Pd8InAl2(100) surface (No. 12), film 6.4 angstroms in thickness by r2SCAN+D3(BJ) → work function Φ 4.63 eV